With HSE, we obtain for ZrO2 (polar orthorhombic, No. 29) doped with Al on 6.25% of cation sites and Cl on 3.12% of anion sites (stress-free, one quasi-random Zr30Al2O62Cl2 cell) (remark: not checked against measurements) a mean optical permittivity of 4.59.
Calculations on Pca2₁ Hf0.25Zr0.75O2 with 6.25% Si on the cation sites (stress-free, one quasi-random Zr23Hf7Si2O64 cell) with r²SCAN+rVV10 (remark: not checked against measurements; a more distorted form of the stress-free polar phase is lower) yield a mean optical permittivity of 4.87.